Compound, Symmetry, Case, Method, Remark, Result
kesterite-type CZTS, -, shear strain of +1.5% between the [001] and [110] directions, PBEsol, -, strain energy per atom 0.595 meV per atom; tangential stress 0.655 GPa
Ge5Si2Sn3, "R3m, rhombohedral", under uniaxial strain of +0.8% in the [0001] direction, GFN1-xTB (tight binding), -, strain energy per atom 0.510 meV per atom; uniaxial stress σ (positive in tension) 0.736 GPa
nickel disilicide (NiSi2), "Fm-3m, cubic", shear strain of +0.75% between the [001] and [110] directions, SevenNet-l3i5 (machine-learned potential), -, strain energy per atom 0.055 meV per atom; tangential stress 0.174 GPa
Al6OZr10, "P-31m, trigonal", (11-20) in-plane biaxial strain of -3.6%, PBE, doubtful, strain energy per atom 32.49 meV per atom